PET-OMat-S (machine-learned potential) gives Ta3SiGe4 (P-43m, No. 215) a Γ-point frequency of the computational cell's topmost phonon branch of 305.8 cm^-1. MACE-MPA-0 (machine-learned potential) gives VTaO4 (Pmma, No. 51) a Γ-point frequency of the computational cell's topmost phonon branch of 972.5 cm^-1. GFN1-xTB (tight binding) predicts that Sn3GeSi8 (P1, No. 1) has a Γ-point frequency of the computational cell's topmost phonon branch of 502.4 cm^-1 and an excess enthalpy over a mechanical mixture of C2/m GeSi2 and C2/m SnSi2 of -43.48 meV atom⁻¹. AM05 gives a nanosheet of HfSnMoS6 a Γ-point frequency of the computational cell's topmost phonon branch of 341.4 cm^-1.